Calculated properties

At the DFT (PBEsol) level, a neutral aluminum antisite on the iron site (Al_Fe) in Al3Fe2 [No. 139] (Fe-rich limit, 25-atom supercell) shows a formation energy of 1.66 eV. According to DFT (LDA), a neutral titanium vacancy (V_Ti) in Al2OTi6 [No. 225] (36-atom supercell, referenced to the pure elements) (remark: doubtful: it includes the strain energy of another functional's geometry) has a formation energy of 2.78 eV. According to DFT (r2SCAN), a neutral titanium antisite on the niobium site (Ti_Nb) (site 1 of 2) in ordered Hf0.5Ti0.5NbO4 [No. 25] (24-atom supercell, referenced to the pure elements) has a formation energy of -2.01 eV. At the hybrid DFT (HSE06) level, a neutral lanthanum vacancy (V_La) in La4PdRh [No. 124] (24-atom supercell, referenced to the pure elements) (remark: doubtful: it includes the strain energy of another functional's geometry) shows a formation energy of 1.10 eV.